| compound | space group | case | functional | magnetization M [μB/atom] |
|---|---|---|---|---|
| CoRu | P3m1 | -1% biaxial strain parallel to (0001) | revPBE | 0.55 |
| cubic Sr2HfFeO6 | Fm-3m | ferromagnetic order | HSEsol | 0.20 |